Computed values

We ran PBEsol on P at the Se position (6-fold site) in a sheet of Bi2Sb2As2Se2Te7 (1 in every 4 substituted) (remark: doubtful: it includes the strain energy of another functional's geometry) and found that its substitution energy is 1.4 eV.

We ran PBE on Ge at the Al position (next to 2 Ir and 6 Rh) in IrRh2Al3 (C2/m, monoclinic) (1 in every 12 substituted) (remark: doubtful: it includes the strain energy of another functional's geometry) and found that its substitution energy is 2.1 eV.

When Si at the P position (next to 1 B) in GaB2P3 (P3m1, trigonal) (1 in every 12 substituted) is calculated with PBEsol (remark: doubtful), the substitution energy is 1.0 eV.

We ran PBEsol on In at the Al position (next to 8 Al, 2 Ti and 2 W) in TiWAl6 (C2/m, monoclinic) (1 in every 18 substituted) and found that its substitution energy is 1.1 eV.